InTa2Ti4 (space group C2/m, No. 12) / r2SCAN with spin–orbit coupling / Ta orbital magnetic moment (spin quantization axis along b): -0.032 μ_B / In orbital magnetic moment (spin quantization axis along b): -0.005 μ_B / Ta orbital moment for magnetization along [−0.04 0 1]: -0.042 μ_B / In orbital moment for magnetization along [−0.04 0 1]: -0.005 μ_B
TiCoIr6 (space group P4/mmm) / r²SCAN / Co quadrupolar coupling constant CQ (absolute value): 1.54 MHz / highest nuclear quadrupole resonance frequency of cobalt: 0.329 MHz
IrNiSr6 (space group C2/m, No. 12) / r2SCAN+rVV10 / Ir quadrupolar coupling constant CQ (absolute value): 16.9 MHz / highest nuclear quadrupole resonance frequency of iridium: 8.44 MHz
orthorhombic lanthanum rhodate, Rh self-interstitial / HSE06 / (0/−1) defect level above the top of the valence band: 2.09 eV / (0/−1) defect level below the bottom of the conduction band: 0.04 eV